formula, case, method, remark, total electron-impact ionization cross section at 12 eV [Å²], total electron-impact ionization cross section at 15 eV [Å²], total electron-impact ionization cross section at 20 eV [Å²], total electron-impact ionization cross section at 30 eV [Å²], total electron-impact ionization cross section at 50 eV [Å²], total electron-impact ionization cross section at 70 eV [Å²]
gaseous WCl5(OH), name: pentachloro(hydroxo)tungsten, binary-encounter-Bethe (BEB) theory on Hartree-Fock orbitals with an ωB97M-V threshold, not checked against measurements; Hartree-Fock's electronic state may differ from DFT's, 0.112, 1.77, 6.40, 13.0, 18.7, 19.9
gaseous ZnCl2(py), name: dichloro(pyridine)zinc, binary-encounter-Bethe (BEB) theory on Hartree-Fock orbitals with an ωB97M-V threshold, not checked against measurements, 0.456, 2.81, 6.86, 13.0, 18.4, 19.8